Calculated properties

## HNEt2 adsorbed on bare NiAl(110), not dissociated, surface concentration 1.08E14 cm-2
vdW-DF2 results
shortest N_ads–Al_surf bond distance: 2.20 angstrom

## NO adsorbed on OH-terminated amorphous Al2O3 (7.2 OH nm⁻²), not dissociated, surface concentration 0.90E14 cm-2
r2SCAN+rVV10 results
remark: one small patch, and a learned potential made the glass; the surface is metastable, as it has a lower form
shortest N_ads–Al_surf bond distance: 2.27 angstrom
largest change in N–O bond distance upon adsorption: -0.004 angstrom

## NO on the Al-terminated (001) surface of θ-phase CuAl2
rev-vdW-DF2 results
remark: some starts fell apart, so it may be short-lived
smallest bond length between N of the adsorbate and Al of the surface: 1.86 angstrom
smallest bond length between O of the adsorbate and Al of the surface: 1.79 angstrom
N–O bond distance in the adsorbate: 1.47 angstrom

## N2H4/AlN(10-10), clean surface, not dissociated, surface concentration 1.08E14 cm-2
r2SCAN+rVV10 results
shortest N_ads–Al_surf bond distance: 2.08 angstrom
shortest hydrogen-to-acceptor distance, N-H···N, with the H from the adsorbate: 1.87 angstrom
largest change in N–H bond distance upon adsorption: 0.054 angstrom
largest N-N bond length change upon adsorption: 0.052 angstrom